SevenNet-l3i5 (machine-learned potential) gives hexagonal Y3FeGa5 (P-62m) an elastic constant C44 of 37.72 GPa, a Poisson's ratio (Hill average) of 0.328, a longitudinal speed of sound in a polycrystal of 4.230 km/s, a transverse speed of sound in a polycrystal of 2.139 km/s and an elastic Debye temperature of 264.7 K.